DFT results

At the phonons alone in r²SCAN, at 300 K level, Na2CdIn (space group F-43m) (spin-orbit: if heavy) shows a phonon-limited resistivity at 300 K of 16.41 μΩ cm and a mean free path of electrons at 300 K in r2SCAN, with any correction for spin-orbit coupling of 10.1 nm.
At the r²SCAN level, the (113) surface plane of Pd5AlSb (space group P4/mmm) shows a surface energy of 1.4 J/m2.
At the r²SCAN level, BaZn2Si2O7 (space group Cmcm) shows a lattice thermal conductivity in its best direction at 300 K by the Boltzmann equation in r2SCAN of 3.37 W/(m K).
According to r²SCAN+U, Reuss's bound at 300 K, CaV2(AsO4)2F2 (space group C2) has a Reuss bulk modulus at 300 K by r2SCAN+U of 79.0 GPa.